RPBE run on Al3As2P [Cmc21] (remark: doubtful: it includes the strain energy of another functional's geometry) finished: energy of mixing from AlP and AlAs in the P63mc structure = 3.072 meV/atom